DFT results

We ran LDA on a 2D form of ordered Hf$_{0.8}$Zr$_{0.2}$Se$_{1.6}$Te$_{0.4}$ (Cm, #8) (1-layer slab) and found that its D(E) averaged from about 0.2 eV below to about 0.2 eV above E$_{F}$ is 0.158 states/eV per atom.
We ran r²SCAN+rVV10 on the (100) surface of Ag2Al (P4/nmm) (10.0 Å film) and found that its work function φ is 4.2 eV.
We ran PET-OMAD-S (machine-learned potential) on CdZn4S2Te3 (R3m) and found that its G$_{H}$ is 22.35 GPa, its Hill-averaged Young's modulus is 58.94 GPa, its c$_{11}$ is 89.80 GPa, its c$_{12}$ is 38.39 GPa, its c$_{13}$ is 32.94 GPa and its c$_{33}$ is 99.03 GPa.
When BaCa$_{2}$RuFe$_{2}$O$_{9}$ (P3m1, #156) is calculated with PBEsol+U (remark: doubtful: it includes the strain energy of another functional's geometry), the mixing enthalpy with respect to P-3m1 Ba$_{3}$RuFe$_{2}$O$_{9}$ and P-3m1 Ca$_{3}$RuFe$_{2}$O$_{9}$ is 10.26 meV atom⁻¹.
We ran r2SCAN on ordered Hf$_{1.75}$Ti$_{1.25}$N$_{4}$ (Pm, #6) and found that its reciprocal of the direction-averaged inverse hole effective mass is 0.702 m_0.
When neutral interstitial oxygen ($\mathrm{O_{i}}$) in Zr$_{2}$O (P-3m1, #164) (27-atom supercell) is calculated with HSE06, the D(E) averaged from about 0.4 eV below to about 0.4 eV above E$_{F}$ is 0.271 states/eV per atom.
When iridium-site platinum ($\mathrm{Pt_{Ir}}$) (6-fold site) in La$_{3}$Ir$_{7}$Pd$_{2}$ (C2/m, #12) (1 out of 21) is calculated with MACE-MPA-0 (machine-learned potential), the substitution energy E$_{sub}$ is -0.5 eV.
We ran MS-B86bl on lutetium-site gadolinium ($\mathrm{Gd_{Lu}}$) in fergusonite LuNbO$_{4}$ (C2/c, #15) (1 out of 4) (remark: doubtful: it includes the strain energy of another functional's geometry) and found that its substitution energy E$_{sub}$ is 0.0 eV.
We ran PET-OMat-S (machine-learned potential) on Mo$_{2}$W$_{6}$Cr (Immm, #71) and found that its cell volume per atom is 16 Å³ per atom.
When the (110) surface of GdPd2In (Fm-3m) (9.5 Å film) is calculated with PBEsol, the specific surface energy is 1.0 J m-2.
When alpha-ThSi2-type LaGe2 (I41/amd) is calculated with r2SCAN, the D(E) averaged from about 0.4 eV below to about 0.4 eV above E$_{F}$ is 0.430 states/eV per atom.
We ran r2SCAN on gallium-site mercury ($\mathrm{Hg_{Ga}}$) in α-Ga$_{2}$O$_{3}$ (R-3c, #167) (1 out of 16) and found that its lattice parameter along the a axis is 5.034 Å, its cell parameter along the c axis is 13.54 Å, its ⟨d$_{NN}$⟩ (dopant site, 6-fold coordination) is 2.234 Å and its change in cell volume per atom is 2.776 %.